Calculated properties

NbWCr2N2 (P4/nmm) / DFT-PBE / bulk modulus K: 300 GPa
AlAsGa$_3$InP$_4$ (Cm) / PET-OMat-S+D3(BJ) (machine-learned potential) / bulk modulus K: 76 GPa
Cl$_{10}$CsKSn$_4$ (I422) / PET-OMAD-S (machine-learned potential) / bulk modulus K: 13 GPa
Hf3NbN4 (C2/m) / PET-OMAD-S (machine-learned potential) / bulk modulus K: 259 GPa
L10 CuNi (P4/mmm) / EAM (force field) / bulk modulus K: 155 GPa
GeSSeSn (Pmn2$_1$) / DFT (LDA) / bulk modulus K: 40 GPa
HfN$_3$NbZr (I4mm) / PET-OMat-S (machine-learned potential) / bulk modulus K: 262 GPa
AlGa$_5$P$_5$Sb (Cm) / PET-MAD-S 1.6 (machine-learned potential) / bulk modulus K: 72 GPa
RbK5F6 (C2/m) / DFT-PBEsol / bulk modulus K: 32 GPa
MgZn5O6 (Cm) / AM05 / bulk modulus K: 143 GPa
Cd5SSe4 (Imm2) / Stillinger-Weber (force field) / bulk modulus K: 55 GPa
BaHf$_2$O$_6$Sr (Cmmm) / DFT-PBE / bulk modulus K: 154 GPa
Cs3KAg4O4 (Imm2) / MACE-MPA-0 (machine-learned potential) / bulk modulus K: 24 GPa
Ca$_2$GeHfO$_6$ (Fm-3m) / DFT-PBEsol / bulk modulus K: 189 GPa
Ag$_2$Li$_2$OS (Immm) / DFT-PBE / bulk modulus K: 46 GPa
In3GaN2As2 (Cmm2) / MACE-MPA-0 (machine-learned potential) / bulk modulus K: 77 GPa
AgAlRhRu (F-43m) / DFT-PBE / bulk modulus K: 181 GPa
LiMg$_3$ (Fm-3m) / PET-OMAD-S (machine-learned potential) / bulk modulus K: 31 GPa
ordered Ge$_{0.5}$Sn$_{0.5}$O$_2$ (Pmmm) / SevenNet-0 (machine-learned potential) / bulk modulus K: 190 GPa
zinc blende germanium carbide (F-43m) / DFT-PBE / bulk modulus K: 171 GPa
As$_3$Ga$_4$InP$_2$ (R3m) / SevenNet-0+D3(BJ) (machine-learned potential) / bulk modulus K: 67 GPa
GeO$_8$Si$_2$Sn (Pm) / SevenNet-0 (machine-learned potential) / bulk modulus K: 245 GPa
ordered Mo$_{0.5}$W$_{0.5}$Si$_2$ (P4/nmm) / DFT-PBE / bulk modulus K: 212 GPa
Zn2Ge2AsP3 (C2) / PET-OMat-S (machine-learned potential) / bulk modulus K: 69 GPa
HfZr2Ni3Al3 (Amm2) / PET-OMat-S (machine-learned potential) / bulk modulus K: 132 GPa
FeCo2Sn3 (Pmma) / PET-OMat-S (machine-learned potential) / bulk modulus K: 100 GPa
ordered AlSb$_{0.25}$As$_{0.75}$ (P-43m) / PBE+D3(BJ) / bulk modulus K: 68 GPa
ordered Hf$_{0.5}$Zr$_{0.5}$ (R-3m) / DFT-PBE / bulk modulus K: 103 GPa
Mo$_5$W$_2$ (C2/m) / SevenNet-l3i5 (machine-learned potential) / bulk modulus K: 282 GPa
Ag3Pd (Pm-3m) / EAM (force field) / bulk modulus K: 112 GPa
ReWMoO9 (P3m1) / PET-MAD-S 1.6 (machine-learned potential) / bulk modulus K: 222 GPa
Co$_4$Ir (C2/m) / SevenNet-l3i5 (machine-learned potential) / bulk modulus K: 204 GPa